Calculated properties

Sc6Li2CdGa3 (Immm) was studied in vdW-DF2 (remark: doubtful: it includes the strain energy of another functional's geometry), where its energy of mixing from Sc2CdGa and Sc2LiGa in the Fm-3m structure equals -6.405 meV/atom.
Within vdW-DF2, Sc6LiCd2Ga3 (Immm) (remark: doubtful: it includes the strain energy of another functional's geometry) is found to have an energy of mixing from Sc2CdGa and Sc2LiGa in the Fm-3m structure of -8.196 meV/atom.